crystal & case & method & n(589 nm) with excitonic effects \\
\hline
zinc-blende MgTe & -1.2% uniaxial strain parallel to [110] & HSE06+BSE & 2.754 \\